2H-AlN, O dopant on a N site next to a missing N atom, charge -2, Cs symmetry by RPBE at r2SCAN's lattice => ⟨d(O–Al)⟩ over 2 Al neighbors of the defect O 1.818 Å